Calculated properties

Calculations on InGaSSe (P3m1, no. 156) with PBE+D3(BJ) yield a lattice parameter a of 3.811 Å, a cell parameter along the c axis of 16.03 Å, a ρ_calc of 4.869 g/cm^3, a mean nearest-neighbor separation of 2.508 Å, a shortest In–X distance (X in the first shell) of 2.519 Å and a largest In–ligand distance in the first coordination shell of 2.630 Å.

With DFT (PBE), we obtain for Nb2AsP (Imm2, no. 44) (biaxial ε_∥ = +0.5%, (001) plane) a lattice parameter a of 3.401 Å, a unit-cell edge length b of 3.446 Å, a cell parameter along the c axis of 11.54 Å, a ρ_calc of 7.166 g/cm^3, a mean nearest-neighbor separation of 2.570 Å and a shortest As–X distance (X in the first shell) of 2.619 Å.

With DFT (PBEsol), we obtain for Ga3AlP4 (R3m, no. 160) a lattice parameter a of 3.851 Å, a cell parameter along the c axis of 37.73 Å, a ρ_calc of 3.701 g/cm^3 and a mean nearest-neighbor separation of 2.356 Å.

With DFT (PBEsol), we obtain for ZrVC2 (P4/mmm) (+1.5% biaxial strain in the (001) plane) a lattice parameter a of 3.191 Å, a cell parameter along the c axis of 4.350 Å, a ρ_calc of 6.231 g/cm^3, a mean nearest-neighbor separation of 2.175 Å, a shortest V–X distance (X in the first shell) of 2.175 Å and a largest V–ligand distance in the first coordination shell of 2.256 Å.

With DFT (PBE), we obtain for SbTe4 (P4/mcc, no. 124) (biaxial ε_∥ = -0.75%, (001) plane) a lattice parameter a of 6.425 Å, a cell parameter along the c axis of 8.108 Å, a ρ_calc of 6.274 g/cm^3, a mean nearest-neighbor separation of 2.943 Å, a shortest Te–X distance (X in the first shell) of 2.869 Å and a largest Te–ligand distance in the first coordination shell of 2.869 Å.

With DFT (r2SCAN), we obtain for SiGe3O8 (C2, no. 5) (uniaxial [010] strain of +2%) a lattice parameter a of 7.013 Å, a unit-cell edge length b of 7.183 Å, a cell parameter along the c axis of 7.007 Å, a ρ_calc of 3.518 g/cm^3, a mean nearest-neighbor separation of 1.694 Å and a shortest O–X distance (X in the first shell) of 1.622 Å.

Calculations on Zn4S3Se (P3m1, no. 156) (uniaxial [0001] strain of +1%) with DFT (LDA) yield a lattice parameter a of 3.777 Å, a cell parameter along the c axis of 12.54 Å, a ρ_calc of 4.681 g/cm^3, a mean nearest-neighbor separation of 2.311 Å, a shortest Se–X distance (X in the first shell) of 2.371 Å and a largest Se–ligand distance in the first coordination shell of 2.421 Å.

Calculations on 1T-SnSe2 (P-3m1, no. 164) (uniaxial [1-100] strain of +1%) with PBE+D3(BJ) yield a lattice parameter a of 3.868 Å, a cell parameter along the c axis of 5.979 Å, a ρ_calc of 5.965 g/cm^3, a mean nearest-neighbor separation of 2.732 Å, a shortest Sn–X distance (X in the first shell) of 2.732 Å and a largest Sn–ligand distance in the first coordination shell of 2.744 Å. When unstrained SnSe2 (P-3m1) is measured, a = 3.81, c = 6.14 Å (single crystal). When unstrained SnSe2 (trigonal, P-3m1) is measured, the density is 6.01 g/cm³.